[GGA-PBEsol] AgMnInSe3 (space group P1): net magnetization = 0.00 μB per atom
[GGA-PBEsol] BaCaIn2Al2Te8 (space group P422), -1% equibiaxial strain in (001) (remark: without LO-TO splitting): ω_max(Γ) = 316 cm^-1
[PET-OMat-S (machine-learned potential)] Sr2CuAgP2 (space group P-6m2): E_form = -0.77 eV per atom
[r²SCAN] Ta6CN5 (space group P-31m): ab-plane electron-phonon resistivity at 300 K = 36.73 μΩ-cm, phonon-induced electrical resistivity in the c direction at 300 K = 19.49 μΩ-cm, λ = 0.360, mean free path of electrons at 300 K = 7.223 nm